Ni$_4$Ir$_2$Pt$_3$ (C2/m)
functional: r²SCAN
Ni spin moment magnitude (with SOC): 0.97 Bohr magnetons
Ir spin moment magnitude (with SOC): 0.46 Bohr magnetons
net μ$_{spin}$ (SOC): 5.51 μB per formula unit

BaPuN2 (P63/mmc)
functional: r²SCAN
Pu spin moment magnitude (with SOC): 3.55 Bohr magnetons
N spin moment magnitude (with SOC): 0.18 Bohr magnetons
net μ$_{spin}$ (SOC): 3.85 μB per formula unit

Cr$_2$CoIr$_8$ (C2/m)
functional: r²SCAN
Cr spin moment magnitude (with SOC): 2.38 Bohr magnetons
Co spin moment magnitude (with SOC): 2.00 Bohr magnetons

VRu$_2$Ir (Ama2)
functional: r²SCAN
V spin moment magnitude (with SOC): 0.57 Bohr magnetons
net μ$_{spin}$ (SOC): 0.38 μB per formula unit

YbPt2B (P6222)
functional: r²SCAN
Yb spin moment magnitude (with SOC): 0.32 Bohr magnetons
net μ$_{spin}$ (SOC): 0.11 μB per formula unit

TlCuRuCl6 (P21)
functional: r²SCAN+rVV10
Cu spin moment magnitude (with SOC): 0.47 Bohr magnetons
Ru spin moment magnitude (with SOC): 0.82 Bohr magnetons
net μ$_{spin}$ (SOC): 1.99 μB per formula unit

Ni3PtO (Pm-3m)
functional: r²SCAN
Pt spin moment magnitude (with SOC): 0.18 Bohr magnetons
net μ$_{spin}$ (SOC): 1.23 μB per formula unit

Ti$_4$NiAu (P4/mmm)
functional: r²SCAN
Ni spin moment magnitude (with SOC): 0.27 Bohr magnetons

Fr2BaAm2O7 (I4/mmm)
functional: r²SCAN
Am spin moment magnitude (with SOC): 3.60 Bohr magnetons

VPd6Te (P4/mmm)
functional: r²SCAN
V spin moment magnitude (with SOC): 1.80 Bohr magnetons

BiCu$_2$Br$_6$ (P$\bar{1}$)
functional: r²SCAN+U+rVV10
Cu spin moment magnitude (with SOC): 0.26 Bohr magnetons

Ta6MnGa (Pm-3)
functional: r²SCAN
Ta spin moment magnitude (with SOC): 0.19 Bohr magnetons
Mn spin moment magnitude (with SOC): 2.99 Bohr magnetons
net μ$_{spin}$ (SOC): 0.72 μB per formula unit